Computed values

compound; symmetry; functional; mean distance from the Si site to its 3 nearest neighbours [Å]
Au2SiO3; P21/m; rev-vdW-DF2; 1.657
BaSrCa2Zn4Si4; C2/m; r2SCAN; 2.458
Si2H6Zn; P21/c; r²SCAN+D3(BJ); 1.495